Simulation summary

## AuRbTe (11-20) in P63/mmc, 9.4 Å thin film
HSE12s results
ionization potential (IP): 4.77 eV

## HfPtSe2Te2 in Cm, sheet, 1 layer
rVV10 results
remark: doubtful
electron affinity: 4.83 eV

## Pt3SnS8 in P2/m, atomically thin sheet, 3 ML
HSE06+D3 results
electron affinity: 4.51 eV

## Pt3RhRu4 (1 1 0) in P4mm, 5.7 Å thin film
r2SCAN results
electronic density of states near the Fermi level (within about 0.2 eV): 1.247 states/eV per atom